* Ta2CN in Cmc21, S_N, 1 in 8: r²SCAN electronic density of states near the Fermi level (within about 0.4 eV) 0.476 states/eV per atom
* InAu2Sb in Pmma: BEEF-vdW electronic density of states near the Fermi level (within about 0.4 eV) 0.424 states/eV per atom
* Zr5AgIn4 in P4/mmm, Hg_In (site 1 of 2), 1 in 16: r²SCAN+SOC electronic density of states near the Fermi level (within about 0.4 eV) 0.640 states/eV per atom
* Pd13Cu3 in Amm2, neutral C interstitial, 32-atom cell: GGA-PBEsol electronic density of states near the Fermi level (within about 0.4 eV) 1.178 states/eV per atom
* D022 TaAl3 in I4/mmm, La substituting for Ta, 1 in 9: GGA-PBEsol electronic density of states near the Fermi level (within about 0.4 eV) 0.238 states/eV per atom
* Pd3Te8 in R-3, Pt substituting for Pd, 1 in 9: r²SCAN+SOC electronic density of states near the Fermi level (within about 0.4 eV) 0.507 states/eV per atom
* TiPt4S3Se7 in P3m1, Se_S× (site 3 of 3), 45-atom cell: N12 (remark: doubtful: the average over energy may be far from the value at the Fermi level itself, and can even change the other way) electronic density of states near the Fermi level (within about 0.4 eV) 0.260 states/eV per atom
* TaRuNiCu in Pmmm, Sc substituting for Ta, 1 in 8: GGA-PBEsol electronic density of states near the Fermi level (within about 0.4 eV) 0.398 states/eV per atom
* CaZn11 in I41/amd, Ag_Zn (site 1 of 3), 1 in 22: LDA electronic density of states near the Fermi level (within about 0.4 eV) 0.208 states/eV per atom
* TiPtAu in I4mm: v2-sregTM electronic density of states near the Fermi level (within about 0.4 eV) 0.458 states/eV per atom
* TiNi4 in I4/m: r²SCAN+rVV10 electronic density of states near the Fermi level (within about 0.4 eV) 1.192 states/eV per atom
* Nb5Au in P-1: BEEF-vdW electronic density of states near the Fermi level (within about 0.4 eV) 0.963 states/eV per atom
* Bi3AsSe2 in C2/c: HSE electronic density of states near the Fermi level (within about 0.4 eV) 0.495 states/eV per atom
* MnFe6Co7 in P2/m, Ag substituting for Fe (site 1 of 3), 16.7% Ag: LDA (VWN) electronic density of states near the Fermi level (within about 0.4 eV) 1.135 states/eV per atom, DOS spin polarization near EF -38.53 %, total magnetization of the cell 26.89 μB, largest local magnetic moment (spin contribution) 2.551 μB
* V2MoSi in P42/mmc: r²SCAN+rVV10 (remark: doubtful: the average over energy may be far from the value at the Fermi level itself, and can even change the other way) electronic density of states near the Fermi level (within about 0.4 eV) 0.735 states/eV per atom
* Mg2LaZn3 in P6/mmm, Cd_Mg, 1 in 12: optB88-vdW electronic density of states near the Fermi level (within about 0.4 eV) 0.461 states/eV per atom
* IrNi14Ga in Amm2: GGA-PBEsol electronic density of states near the Fermi level (within about 0.4 eV) 1.495 states/eV per atom, DOS spin polarization near EF -47.99 %, largest local magnetic moment (spin contribution) 0.678 μB
* AgSbTe2 in P-3m1, V_Ag× (site 1 of 2), 36-atom cell: HSE electronic density of states near the Fermi level (within about 0.4 eV) 0.432 states/eV per atom
* WCo5Pt6 in Cmmm: HSE electronic density of states near the Fermi level (within about 0.4 eV) 0.360 states/eV per atom, DOS spin polarization near EF -9.53 %, largest local magnetic moment (spin contribution) 2.368 μB
* Pt4GaSn in P4/mmm: HSE03 electronic density of states near the Fermi level (within about 0.4 eV) 0.294 states/eV per atom
* Hf2Ta3Ge4 in P21/c, neutral Ge-on-Ta antisite (14-fold site), 36-atom cell: LDA electronic density of states near the Fermi level (within about 0.4 eV) 0.385 states/eV per atom
* Al2InGa3As2Sb4 in C2: r²SCAN+D3(BJ)-ATM+SOC electronic density of states near the Fermi level (within about 0.4 eV) 0.355 states/eV per atom
* LaRh2P2 in P3221, Rh_P×, 30-atom cell: GGA-PBEsol electronic density of states near the Fermi level (within about 0.4 eV) 0.483 states/eV per atom
* La2Sc2Bi2P in I4/mmm, Sb_Bi, 1 in 10: HSE electronic density of states near the Fermi level (within about 0.4 eV) 0.662 states/eV per atom